[DFT (PBEsol)] Ga3 In1 O6 (Cm), 1.5 GPa (remark: doubtful): hole eff. mass (directional harmonic avg.) = 1.443 m_0
[r2SCAN meta-GGA] CaF2 (Fm-3m), -0.5% biaxial strain in the (111) plane: hole eff. mass (directional harmonic avg.) = 1.976 m_0, energy relative to the unstrained structure = 0.290 meV atom⁻¹, mean in-plane stress σ_∥ (positive = tensile) = -0.702 GPa
[DFT (PBEsol)] Ba1 O6 Sr1 Ti2 (R3m), biaxially strained by +1% in the (0001) plane: hole eff. mass (directional harmonic avg.) = 1.225 m_0, energy relative to the unstrained structure = 2.378 meV atom⁻¹, mean in-plane stress σ_∥ (positive = tensile) = 3.335 GPa
[DFT (PBE)] Al4 As1 P3 (Amm2): hole eff. mass (directional harmonic avg.) = 0.307 m_0
[rSCAN] γ-P3N5 (Imm2), -3.6% biaxial strain in the (001) plane: hole eff. mass (directional harmonic avg.) = 0.986 m_0, energy relative to the unstrained structure = 50.11 meV atom⁻¹, mean in-plane stress σ_∥ (positive = tensile) = -25.04 GPa
[DFT (PBE)] Al2 Bi1 La1 O6 (R32): hole eff. mass (directional harmonic avg.) = 1.849 m_0
[GLLB-SC] Pb1 Se2 Zn1 (P3m1): hole eff. mass (directional harmonic avg.) = 0.592 m_0
[DFT-LDA] Cs2FeGaS4 (C2) (remark: doubtful): hole eff. mass (directional harmonic avg.) = 2.712 m_0
[DFT (PBEsol)] In1 O7 Sc1 Si2 (C2), (010) in-plane biaxial strain of +2%, no out-of-plane cell relaxation (remark: doubtful): hole eff. mass (directional harmonic avg.) = 2.317 m_0
[r2SCAN meta-GGA] F2 Fe1 O2 Sb1 (C2/c), (100) in-plane biaxial strain of +2%, no out-of-plane cell relaxation (remark: doubtful): hole eff. mass (directional harmonic avg.) = 1.439 m_0
[DFT (PBEsol)] Zr4HfO10 (R-3m), +2% biaxial strain in the (0001) plane: hole eff. mass (directional harmonic avg.) = 0.694 m_0, energy relative to the unstrained structure = 7.747 meV atom⁻¹, mean in-plane stress σ_∥ (positive = tensile) = 5.667 GPa
[DFT-LDA] Al1 H3 O3 (P212121) (remark: doubtful): hole eff. mass (directional harmonic avg.) = 2.452 m_0